First-principles data

TaN(001)/a-Al2O3/TaN(001) stack with 4.8 extra O atoms per nm², Ta atom (bonded to 5 N at 2.06 to 2.32 Å and 1 F at 2.21 Å; bonded to the added F; in the electrode's outer plane) at F on O's site (2.1 Å into the amorphous Al2O3 from the electrode's outer plane) in a stack / r²SCAN ΔSCF (remark: atoms' shifts narrowly missed their lab check; one small model of the interface; the stack has a lower, rebuilt form) / difference of the Ta 4f binding energy from that of gaseous TaF5 (the solid's counted from the Fermi level, and the gas's from the vacuum level): -11.31 eV / core-level Ta 4f binding-energy shift (relative to the mean line inside the electrode without the defect): 0.43 eV